Computed values

Within DFT (r2SCAN), a (001)-oriented surface of B-type Gd2Si2O7 is found to have a surface energy γ of 0.90 J/m².
Within Boltzmann equation in the hybrid HSE06, with Zn's mass set to 24.3, orthorhombic ZnGeN2 in Pna21, #33 (temperature: 300, mass of: Zn, mass: 24.3) is found to have an average lattice thermal conductivity at 300 K from the Boltzmann transport equation (HSE06, mass of one element changed) of 81.05 W/(m K), a κL along the highest-κL direction with one element's mass modified (BTE, HSE06, 300 K) of 82.59 W/(m K), a lattice thermal conductivity along the least conductive direction at 300 K (BTE, HSE06, atomic mass of one element changed) of 79.51 W/(m K), a κL,max/κL,min at 300 K (HSE06 phonon BTE, mass of one element altered) of 1.04, an average isotopically pure lattice thermal conductivity at 300 K (BTE, HSE06, atomic mass of one element changed) of 87.89 W/(m K) and an average fractional linewidth Γ/ω at T = 300 K from the HSE06 phonon BTE with a fictitious mass for one atomic species of 0.52 %.
Mg2SeS in Pna21 (temperature: 600, bands: hse06, carriers: electrons, doping: 19) was studied in strained cells' levels (r2SCAN, without spin-orbit coupling), where its electron DP constant equals 3.2 eV.
The (100) surface of Ti5Be3 in P4/mmm was studied in DFT (r2SCAN), where its surface energy γ equals 2.48 J/m².